DFT results

| Crystal | Theory | Remark | Result |
|---|---|---|---|
| a-Te-Ge-In (22 at.% Ge and 14 at.% In, balance Te) | r2SCAN+rVV10 | a learned potential made the glass | density 5.595 g/cm³; Young's modulus 24.379 GPa; mean coordination 2.953; mean bond length 2.773 Å; formation energy -0.073 eV/atom |
| a-Ta-Hf-O (cation ratio Ta:Hf = 87:13) | r2SCAN with HSE06's shift | a learned potential made the glass | calculated Tauc gap 4.644 eV; refractive index at 633 nm 2.115 |
| a-Si28.8B9.1O43.4N18.6 | r2SCAN+rVV10 | a learned potential made the glass | longitudinal speed of sound 6.82 km/s; transverse speed of sound 3.99 km/s |
| amorphous Ti74Nb20Ta6 oxide | r2SCAN+rVV10 | a learned potential made the glass | harmonic heat capacity (500 K) 0.695 J/(g K); harmonic heat capacity (600 K) 0.721 J/(g K) |